* CdB4Ge (Pmmm), cell parameters taken from CdB4Si: DFT (LDA) density of states within about 0.2 eV of the Fermi level 0.213 states/eV per atom
* antiperovskite Mn3GaC, cell parameters taken from Mn3AlC: DFT (r2SCAN) density of states within about 0.2 eV of the Fermi level 0.744 states/eV per atom, spin polarisation near the Fermi level -0.68 %, largest spin moment on one atom 2.781 μB; vs experiment: unstrained Mn3GaC (cubic, Pm-3m): ordered moment 1.8 μB (for Mn, 4.2 K)
* tantalum niobium molybdenum phosphide TaNbMo2P4 (Amm2), biaxially strained by -1.5% in the (001) plane: DFT (PBEsol) density of states within about 0.2 eV of the Fermi level 0.444 states/eV per atom
* In3PSb2 (I4/mmm): AM05 density of states within about 0.2 eV of the Fermi level 0.610 states/eV per atom
* B2 TiRu (Pm-3m): DFT (r2SCAN) density of states within about 0.2 eV of the Fermi level 0.226 states/eV per atom, mean Fermi velocity 7.352 10⁵ m/s
* WPCl (P-6m2): DFT (LDA) density of states within about 0.2 eV of the Fermi level 0.665 states/eV per atom, shear modulus (Hill average) 42.63 GPa, Young's modulus (Hill average) 107.7 GPa, elastic constant C11 185.9 GPa, elastic constant C12 69.27 GPa, elastic constant C13 44.08 GPa
* TiWN (P3m1), on the lattice of TiWC: DFT (PBEsol) density of states within about 0.2 eV of the Fermi level 0.438 states/eV per atom, mean Fermi velocity 5.262 10⁵ m/s, Drude plasma energy (mean over directions) 5.422 eV, Drude plasma energy (in the basal plane) 5.269 eV, Drude plasma energy (along c) 5.715 eV, resistivity times mean free path, ρλ (mean over directions) 9.781 10⁻¹⁶ Ω m²
* hafnium nitride Hf4N3 (I4/mmm): DFT (PBEsol) density of states within about 0.2 eV of the Fermi level 0.424 states/eV per atom
* RhCu intermetallic (Cmmm), external pressure of 12 GPa: DFT (PBEsol) density of states within about 0.2 eV of the Fermi level 1.196 states/eV per atom, mean Fermi velocity 3.611 10⁵ m/s
* alpha-Ti (P63/mmc): DFT (PBE) density of states within about 0.2 eV of the Fermi level 1.082 states/eV per atom, shear modulus (Hill average) 45.82 GPa, Young's modulus (Hill average) 121.0 GPa, energy relative to the fcc structure -57.67 meV/atom; vs experiment: shear modulus 44.8 GPa (99.0% Ti), Young's modulus 103 GPa (298 K, wire)
* yttrium aluminum silicide Y2AlSi2 (Immm), biaxially strained by +1.5% in the (001) plane: DFT (PBE) density of states within about 0.2 eV of the Fermi level 0.482 states/eV per atom
* tungsten rhenium selenide WReSe4 (P-6m2), external pressure of 6 GPa: DFT (r2SCAN) density of states within about 0.2 eV of the Fermi level 0.533 states/eV per atom
* PtNiGeSi (Pm), ε_biax = -1.5% in the (010) plane, all other strains zero: DFT (PBE) density of states within about 0.2 eV of the Fermi level 0.347 states/eV per atom, energy relative to the unstrained cell 7.201 meV/atom, mean in-plane stress, positive in tension -5.365 GPa
* ZrSiTe (P4/nmm): LDA (VWN) (remark: doubtful) density of states within about 0.2 eV of the Fermi level 0.092 states/eV per atom
* Fe2Pd intermetallic (I4/mmm), cell parameters taken from Fe2Ni: DFT (PBEsol) density of states within about 0.2 eV of the Fermi level 1.246 states/eV per atom, mean Fermi velocity 3.230 10⁵ m/s
* hafnium tantalum niobium carbide HfTaNbC3 (P3m1), cell parameters taken from VTaNbC3: MS2 density of states within about 0.2 eV of the Fermi level 0.242 states/eV per atom